First-principles data

## antiperovskite SnFe3C, (100)-oriented surface
DFT (r2SCAN) results
remark: on the Fe2C side of (100), nearest to Fe
r2SCAN activation energy for H2 dissociation from the gas phase: 0.37 eV
r2SCAN saddle-point energy for H2 dissociation: 0.37 eV
adsorption energy ΔE_ads of H2 dissociated into neighboring fragments, calculated with r2SCAN: -0.16 eV

## Ni2HoGe2 [I4/mmm, No. 139], (103)-oriented surface
DFT (r2SCAN) results
remark: on (103), nearest to Ni
r2SCAN activation energy for H2 dissociation from the gas phase: 0.19 eV
dissociation barrier of adsorbed H2 (r2SCAN): 0.44 eV
r2SCAN saddle-point energy for H2 dissociation: 0.19 eV
adsorption energy ΔE_ads of H2 dissociated into neighboring fragments, calculated with r2SCAN: 0.14 eV

## AlFe2B2 MAB phase, (010)-oriented surface
DFT (r2SCAN) results
remark: on (010), nearest to Fe
r2SCAN activation energy for H2 dissociation from the gas phase: 0.27 eV
r2SCAN saddle-point energy for H2 dissociation: 0.27 eV
adsorption energy ΔE_ads of H2 dissociated into neighboring fragments, calculated with r2SCAN: -0.08 eV

## Ti2AlSi3 [Amm2], (001) surface
DFT (r2SCAN) results
remark: on the first side of (001), nearest to Ti
r2SCAN activation energy for H2 dissociation from the gas phase: 0.50 eV
dissociation barrier of adsorbed H2 (r2SCAN): 0.80 eV
r2SCAN saddle-point energy for H2 dissociation: 0.50 eV